First-principles data

With PET-OMat-S (machine-learned potential), we obtain for hexagonal AlC$_2$RuZr$_4$ [P$\bar{6}$m2] a shear modulus (Hill average) of 64.81 GPa, a Young's modulus (Hill average) of 167.7 GPa, an elastic constant C11 of 233.7 GPa, an elastic constant C12 of 92.63 GPa, an elastic constant C13 of 76.23 GPa and an elastic constant C33 of 261.7 GPa.

With PET-MAD-S 1.6 (machine-learned potential), we obtain for monoclinic AgAs$_3$Si$_2$ [Cc] a shear modulus (Hill average) of 29.81 GPa, a Young's modulus (Hill average) of 77.93 GPa, a highest zone-centre vibration of the computed cell of 414.5 cm⁻¹, a Poisson's ratio (Hill average) of 0.307, a longitudinal speed of sound in a polycrystal of 4.723 km/s and a transverse speed of sound in a polycrystal of 2.493 km/s.

Calculations on hexagonal disodium peroxide [P$\bar{6}$m2] with MACE-MPA-0+D3(BJ) (machine-learned potential) yield a shear modulus (Hill average) of 23.45 GPa, a Young's modulus (Hill average) of 61.18 GPa, an elastic constant C11 of 97.78 GPa, an elastic constant C12 of 56.93 GPa, an elastic constant C13 of 11.83 GPa and an elastic constant C33 of 115.0 GPa.

With DFT-PBEsol, we obtain for orthorhombic AsBaLi$_2$P [Fmm2] a shear modulus (Hill average) of 39.09 GPa, a Young's modulus (Hill average) of 90.86 GPa, an energy of mixing from Li2BaAs2 and Li2BaP2 in the I4/mmm structure of 8.163 meV/atom, a Poisson's ratio (Hill average) of 0.162, a longitudinal speed of sound in a polycrystal of 4.833 km/s and a transverse speed of sound in a polycrystal of 3.069 km/s.

With PET-MAD-S 1.6 (machine-learned potential), we obtain for tetragonal PdTa$_2$ [P4/nmm] a shear modulus (Hill average) of 50.22 GPa, a Young's modulus (Hill average) of 136.8 GPa, an elastic constant C11 of 196.5 GPa, an elastic constant C12 of 171.0 GPa, an elastic constant C13 of 134.1 GPa and an elastic constant C33 of 218.8 GPa.

Calculations on Sr2Pd4BiSb [C2/c] with PET-OMat-S (machine-learned potential) yield a shear modulus (Hill average) of 17.20 GPa, a Young's modulus (Hill average) of 45.36 GPa, a highest zone-centre vibration of the computed cell of 179.5 cm⁻¹, an energy of mixing from SrPd2Bi and SrPd2Sb in the Pmmn structure of -0.350 meV/atom, a Poisson's ratio (Hill average) of 0.319 and a longitudinal speed of sound in a polycrystal of 2.872 km/s.

Calculations on monoclinic Al$_2$AsIn$_6$N$_4$P$_3$ [Cm] with PET-OMat-S (machine-learned potential) yield a shear modulus (Hill average) of 20.82 GPa, a Young's modulus (Hill average) of 56.31 GPa, a highest zone-centre vibration of the computed cell of 583.1 cm⁻¹, an energy of mixing from In3AlN2As2 and In3AlN2P2 in the Pm structure of -0.172 meV/atom, a Poisson's ratio (Hill average) of 0.352 and a longitudinal speed of sound in a polycrystal of 4.444 km/s.

Calculations on LaRhNiP2 [P4/nmm] with PET-OMat-S (machine-learned potential) yield a shear modulus (Hill average) of 75.41 GPa, a Young's modulus (Hill average) of 192.0 GPa, an elastic constant C11 of 214.4 GPa, an elastic constant C12 of 103.3 GPa, an elastic constant C13 of 100.1 GPa and an elastic constant C33 of 233.5 GPa.

With PET-OMAD-S (machine-learned potential), we obtain for orthorhombic ordered In$_{4.5}$Ga$_{0.5}$Pb [Pmmm] (remark: doubtful: it relaxed to a cell whose proportions differ from the given one's by over 8%) a shear modulus (Hill average) of 5.19 GPa, a Young's modulus (Hill average) of 14.93 GPa, a highest zone-centre vibration of the computed cell of 109.5 cm⁻¹, a Poisson's ratio (Hill average) of 0.440, a longitudinal speed of sound in a polycrystal of 2.445 km/s and a transverse speed of sound in a polycrystal of 0.800 km/s.

With MACE-MPA-0 (machine-learned potential), we obtain for Sc2SiO5 [I41/amd] a shear modulus (Hill average) of 85.07 GPa, a Young's modulus (Hill average) of 216.1 GPa, an elastic constant C11 of 322.1 GPa, an elastic constant C12 of 111.1 GPa, an elastic constant C13 of 95.24 GPa and an elastic constant C33 of 201.3 GPa.

Calculations on YZr5In6 [Immm] with SevenNet-l3i5 (machine-learned potential) yield a shear modulus (Hill average) of 25.34 GPa, a Young's modulus (Hill average) of 69.69 GPa, a Poisson's ratio (Hill average) of 0.375, a longitudinal speed of sound in a polycrystal of 4.119 km/s, a transverse speed of sound in a polycrystal of 1.842 km/s and an elastic Debye temperature of 218.0 K.

With DFT-PBEsol, we obtain for Ag2Ga2SeTe3 [C2] a shear modulus (Hill average) of 18.19 GPa, a Young's modulus (Hill average) of 48.83 GPa, a Poisson's ratio (Hill average) of 0.342, a longitudinal speed of sound in a polycrystal of 3.562 km/s, a transverse speed of sound in a polycrystal of 1.744 km/s and an elastic Debye temperature of 191.2 K.

With DFT-PBEsol, we obtain for tetragonal AgO$_4$VZn [I$\bar{4}$] a shear modulus (Hill average) of 15.49 GPa, a Young's modulus (Hill average) of 42.99 GPa, an elastic constant C11 of 80.20 GPa, an elastic constant C12 of 47.94 GPa and an elastic constant C13 of 59.83 GPa.

Calculations on monoclinic Co$_4$Pt$_3$Rh [C2/m] with MACE-MPA-0 (machine-learned potential) yield a shear modulus (Hill average) of 97.37 GPa, a Young's modulus (Hill average) of 255.8 GPa, a Poisson's ratio (Hill average) of 0.313, a longitudinal speed of sound in a polycrystal of 5.013 km/s, a transverse speed of sound in a polycrystal of 2.613 km/s and an elastic Debye temperature of 366.1 K.

Calculations on ZrTiNb2N4 [P3m1] with PET-OMat-S (machine-learned potential) yield a shear modulus (Hill average) of 135.8 GPa, a Young's modulus (Hill average) of 350.2 GPa, an elastic constant C11 of 492.7 GPa, an elastic constant C12 of 182.2 GPa, an elastic constant C13 of 153.7 GPa and an elastic constant C33 of 527.6 GPa.

With PET-MAD-S 1.6 (machine-learned potential), we obtain for monoclinic Al$_2$BGaInSb$_5$ [Cm] a shear modulus (Hill average) of 31.51 GPa, a Young's modulus (Hill average) of 79.33 GPa, a highest zone-centre vibration of the computed cell of 512.7 cm⁻¹, an energy of mixing from InGaAl3Sb5 and InGaB3Sb5 in the Cm structure of 37.89 meV/atom, a Poisson's ratio (Hill average) of 0.259 and a Vickers hardness (empirical estimate) of 4.758 GPa.

Calculations on Ta6SnPb [F4132] with SevenNet-0 (machine-learned potential) yield a shear modulus (Hill average) of 42.41 GPa, a Young's modulus (Hill average) of 118.2 GPa, an elastic constant C11 of 246.8 GPa, an elastic constant C12 of 153.3 GPa, an elastic constant C44 of 39.72 GPa and a highest zone-centre vibration of the computed cell of 149.2 cm⁻¹.

With PET-OMat-S (machine-learned potential), we obtain for cubic La$_6$NiSn$_2$ [Fm$\bar{3}$m] a shear modulus (Hill average) of 16.07 GPa, a Young's modulus (Hill average) of 41.95 GPa, an elastic constant C11 of 54.44 GPa, an elastic constant C12 of 26.74 GPa, an elastic constant C44 of 17.74 GPa and a Poisson's ratio (Hill average) of 0.306.

With MACE-MPA-0 (machine-learned potential), we obtain for Ag3Cu2 [P4/nmm] a shear modulus (Hill average) of 27.87 GPa, a Young's modulus (Hill average) of 76.01 GPa, an elastic constant C11 of 122.4 GPa, an elastic constant C12 of 66.37 GPa, an elastic constant C13 of 88.41 GPa and an elastic constant C33 of 105.4 GPa.

Calculations on K2TeI3Br [Fmm2] with PET-MAD-S 1.6 (machine-learned potential) yield a shear modulus (Hill average) of 5.01 GPa, a Young's modulus (Hill average) of 12.88 GPa, a highest zone-centre vibration of the computed cell of 149.0 cm⁻¹, an energy of mixing from K2TeI4 and K2TeBr4 in the I4/mmm structure of 4.876 meV/atom, a Poisson's ratio (Hill average) of 0.285 and a longitudinal speed of sound in a polycrystal of 2.113 km/s.

Calculations on monoclinic Co$_{10}$CrW [Cm] with SevenNet-0 (machine-learned potential) yield a shear modulus (Hill average) of 58.82 GPa, a Young's modulus (Hill average) of 158.4 GPa, a highest zone-centre vibration of the computed cell of 278.8 cm⁻¹, an energy of mixing from CrCo5 and WCo5 in the Amm2 structure of 7.397 meV/atom, a Poisson's ratio (Hill average) of 0.346 and a longitudinal speed of sound in a polycrystal of 4.949 km/s.

Calculations on orthorhombic Au$_6$Cu$_5$ [Immm] with EAM (force field) yield a shear modulus (Hill average) of 25.61 GPa, a Young's modulus (Hill average) of 72.12 GPa, a Poisson's ratio (Hill average) of 0.408, a longitudinal speed of sound in a polycrystal of 3.300 km/s, a transverse speed of sound in a polycrystal of 1.300 km/s and an elastic Debye temperature of 178.1 K.

With PET-OMat-S+D3(BJ) (machine-learned potential), we obtain for VSeSN3Cl2 [P-1] a shear modulus (Hill average) of 10.93 GPa, a Young's modulus (Hill average) of 27.11 GPa, a highest zone-centre vibration of the computed cell of 987.0 cm⁻¹, an energy of mixing from VS2N3Cl2 and VSe2N3Cl2 in the P-1 structure of -9.278 meV/atom and a Poisson's ratio (Hill average) of 0.240.

With MACE-MPA-0 (machine-learned potential), we obtain for orthorhombic B$_2$MoNi [Pnma] a shear modulus (Hill average) of 117.0 GPa, a Young's modulus (Hill average) of 305.2 GPa, a Poisson's ratio (Hill average) of 0.304, a longitudinal speed of sound in a polycrystal of 7.208 km/s, a transverse speed of sound in a polycrystal of 3.825 km/s and an elastic Debye temperature of 608.5 K.

Calculations on monoclinic Mg$_6$Se$_5$Te [C2/m] with HSE12 yield a shear modulus (Hill average) of 42.85 GPa, a Young's modulus (Hill average) of 104.9 GPa, a highest zone-centre vibration of the computed cell of 328.4 cm⁻¹, an energy of mixing from MgSe and MgTe in the Fm-3m structure of 18.23 meV/atom, a Poisson's ratio (Hill average) of 0.225 and a longitudinal speed of sound in a polycrystal of 5.271 km/s.

Calculations on orthorhombic Pd$_2$Se$_2$Y$_7$ [Imm2] with MACE-MPA-0 (machine-learned potential) yield a shear modulus (Hill average) of 27.51 GPa, a Young's modulus (Hill average) of 72.14 GPa, a Poisson's ratio (Hill average) of 0.311, a longitudinal speed of sound in a polycrystal of 4.154 km/s, a transverse speed of sound in a polycrystal of 2.174 km/s and an elastic Debye temperature of 245.2 K.

Calculations on orthorhombic AuS$_4$ScSn [Imma] with DFT-PBEsol yield a shear modulus (Hill average) of 23.15 GPa, a Young's modulus (Hill average) of 63.49 GPa, a highest zone-centre vibration of the computed cell of 365.8 cm⁻¹, a Poisson's ratio (Hill average) of 0.371, a longitudinal speed of sound in a polycrystal of 4.567 km/s and a transverse speed of sound in a polycrystal of 2.068 km/s.

Calculations on monoclinic BGa$_3$NP$_3$ [Cm] with DFT-r2SCAN yield a shear modulus (Hill average) of 81.41 GPa, a Young's modulus (Hill average) of 199.5 GPa, a Poisson's ratio (Hill average) of 0.225, a Vickers hardness (empirical estimate) of 12.29 GPa, a longitudinal speed of sound in a polycrystal of 7.231 km/s and a transverse speed of sound in a polycrystal of 4.305 km/s.

Calculations on cubic IrNbPb [F$\bar{4}$3m] with DFT-HSE06 yield a shear modulus (Hill average) of 66.29 GPa, a Young's modulus (Hill average) of 177.3 GPa, an elastic constant C11 of 271.9 GPa, an elastic constant C12 of 136.3 GPa, an elastic constant C44 of 65.33 GPa and a Poisson's ratio (Hill average) of 0.337.

With DFT-r2SCAN, we obtain for rhombohedral ordered Cd$_{0.25}$Zn$_{0.75}$Se$_{0.75}$Te$_{0.25}$ [R3m] a shear modulus (Hill average) of 23.99 GPa, a Young's modulus (Hill average) of 63.13 GPa, an elastic constant C11 of 96.35 GPa, an elastic constant C12 of 42.80 GPa, an elastic constant C13 of 34.13 GPa and an elastic constant C33 of 99.72 GPa.

With PET-OMat-S (machine-learned potential), we obtain for La2CeSn3Bi6 [C2/m] a shear modulus (Hill average) of 18.21 GPa, a Young's modulus (Hill average) of 49.01 GPa, a highest zone-centre vibration of the computed cell of 111.8 cm⁻¹, an energy of mixing from LaSnBi2 and CeSnBi2 in the P4/mmm structure of -0.442 meV/atom, a Poisson's ratio (Hill average) of 0.345 and a longitudinal speed of sound in a polycrystal of 2.870 km/s.

Calculations on cubic Cl$_6$Cs$_2$FeLi [Fm$\bar{3}$m] with PET-OMat-S (machine-learned potential) (remark: not the ground state) yield a shear modulus (Hill average) of 6.94 GPa, a Young's modulus (Hill average) of 18.85 GPa, an elastic constant C11 of 24.72 GPa, an elastic constant C12 of 20.71 GPa, an elastic constant C44 of 14.86 GPa and a Poisson's ratio (Hill average) of 0.357.